First-principles data

Ir₃Ni₇ (100) surface [C2/m], 12.6 Å thick film by DFT-HSE06 → average DOS within approximately ±0.2 eV of the Fermi level 0.728 states/eV per atom
Mg₂ZrIr₃ (010) surface [Cmmm], 20.1 Å thick film by BEEF-vdW → average DOS within approximately ±0.2 eV of the Fermi level 0.440 states/eV per atom
Y₂Ni₂Sn, (010) slab, approx. thickness 11 Å, Pd instead of the outermost Ni by DFT-r2SCAN → average DOS within approximately ±0.2 eV of the Fermi level 0.607 states/eV per atom
V₂Ti₂O₇ (010) surface [C2/m], 4.3 Å thick film by DFT-PBEsol → average DOS within approximately ±0.2 eV of the Fermi level 0.621 states/eV per atom, spin polarization near the Fermi level 99.40 %, highest spin moment of any atom 1.373 μB
D022 VPt3 [I4/mmm], (100) surface, 3.8 Å film by DFT (LDA) → average DOS within approximately ±0.2 eV of the Fermi level 1.463 states/eV per atom, highest spin moment of any atom 0.000 μB
Pt₂Pd₈Sn (001) surface [C2/m], 5.9 Å thick film by optB88-vdW → average DOS within approximately ±0.2 eV of the Fermi level 1.440 states/eV per atom
Ta₂MnFe (110) surface [Fm3̄m], 4.3 Å thick film by DFT-PBEsol → average DOS within approximately ±0.2 eV of the Fermi level 1.150 states/eV per atom, highest spin moment of any atom 0.000 μB, spin polarization near the Fermi level -27.26 %
La₆GeSe₅ (010) surface [C2/m], 12.8 Å thick film by DFT-PBEsol → average DOS within approximately ±0.2 eV of the Fermi level 0.554 states/eV per atom